1. InPt2Te3 (space group P-3m1, #164): r2SCAN+rVV10 states at Fermi level with spin-orbit coupling 0.27 per eV per atom
2. IrRhBaAs2 (space group I-4m2, #119): r²SCAN states at Fermi level with spin-orbit coupling 0.54 per eV per atom
3. RhPt2Zn6 (space group C2/m): r²SCAN states at Fermi level with spin-orbit coupling 0.24 per eV per atom, cohesive energy with spin-orbit coupling 3.13 eV/atom
4. W2CoIr (space group P4/mmm): r²SCAN states at Fermi level with spin-orbit coupling 0.44 per eV per atom, cohesive energy with spin-orbit coupling 6.60 eV/atom
5. Ti4CuAu (space group P4/mmm): r²SCAN states at Fermi level with spin-orbit coupling 0.47 per eV per atom
6. W5NbTa6 (space group Immm, #71): r²SCAN states at Fermi level with spin-orbit coupling 0.86 per eV per atom, cohesive energy with spin-orbit coupling 7.53 eV/atom
7. Pt2AuBi4 (space group Fd-3m): r2SCAN+rVV10 states at Fermi level with spin-orbit coupling 0.34 per eV per atom
8. Sn2PdRhSr (space group I-4m2, #119): r²SCAN states at Fermi level with spin-orbit coupling 0.60 per eV per atom